Calculated properties

When a Cd substitutional on Hf (Cd_Hf) in m-hafnia (net spin 0 μB at charge 0 and 1 μB at charge -1) is calculated with DD-r2SCAN (remark: a lower electronic state was found; one charge is never the lowest (negative U); one vibration describes it poorly; the host also self-traps holes; such barriers missed their lab check, and real ones can be far lower), the classical capture barrier from the configuration-coordinate curves (hole capture at charge -1) is 0.26 eV.